crystal; case; theory; calculated minimum vertical band gap [eV]
As2SeTe2; isolated sheet, on the lattice of Sb2SeTe2; HSEsol; 1.271
wurtzite MgS; -; GLLB-SC; 6.304